First-principles data

## amorphous mixed oxide of indium, gallium and zinc in the atomic proportions 2:2:1, interstitial H (charge -1; with two electrons trapped on metals)
r2SCAN meta-GGA results
remark: not checked against measurements; a learned potential made the glass; with the core hole its sign may differ; some sites may ionize in a larger cell; some sites aren't minima in HSE06; some sites include a lasting rearrangement of the glass; most sites are probably less stable than at charge +1
scatter (1σ) of the initial-state O 1s binding-energy shift (among 33 sites, each averaged over the O other than a hydroxyl's within 4 Å of the defect, relative to the same atoms without it): 0.10 eV

## amorphous mixed oxide of indium, gallium and zinc in the atomic proportions 3:1:1, interstitial H (charge +1)
r2SCAN meta-GGA results
remark: not checked against measurements; a learned potential made the glass; with the core hole its sign may differ; some sites aren't minima in HSE06; some sites include a lasting rearrangement of the glass
scatter (1σ) of the initial-state O 1s binding-energy shift (among 32 sites, each averaged over the O other than a hydroxyl's within 4 Å of the defect, relative to the same atoms without it): 0.07 eV

## amorphous ternary oxide containing indium and gallium in a mole ratio of 3 to 1, O vacancy holding two H (charge +2)
r2SCAN meta-GGA results
remark: not checked against measurements; a learned potential made the glass; with the core hole its sign may differ; some sites include a lasting rearrangement of the glass
scatter (1σ) of the initial-state O 1s binding-energy shift (among 8 sites, each averaged over the O other than a hydroxyl's within 4 Å of the defect, relative to the same atoms without it): 0.07 eV

## amorphous In-Ga-Zn oxide (In:Ga:Zn = 10:1:1), interstitial H (charge -1; with two electrons trapped on metals)
r2SCAN meta-GGA results
remark: not checked against measurements; a learned potential made the glass; with the core hole its sign may differ; most sites may ionize in a larger cell; some sites aren't minima in HSE06; most sites include a lasting rearrangement of the glass; most sites are probably less stable than at charge +1
scatter (1σ) of the initial-state O 1s binding-energy shift (among 30 sites, each averaged over the O other than a hydroxyl's within 4 Å of the defect, relative to the same atoms without it): 0.08 eV